Calculated properties

| crystal | space group | theory | remark | energy relative to the Cm order with 58% unlike pairs [meV/atom] |
|---|---|---|---|---|
| Sn4Se5S3 | P3m1 | r2SCAN+D3(BJ) | doubtful: it includes the strain energy of another functional's geometry | 3.416 |